DFT results

| crystal | space group | case | method | mean-field Curie temperature by the fit to orders [K] | Curie-Weiss temperature by the fit to orders [K] | magnon bandwidth by the fit to orders [meV] | spin-wave stiffness by the fit to orders [meV Å²] |
|---|---|---|---|---|---|---|---|
| Co2Mn3O8 | Pmn21 | transition: Curie | r²SCAN+U fit to orders | 237 | -140 | 56 | 74 |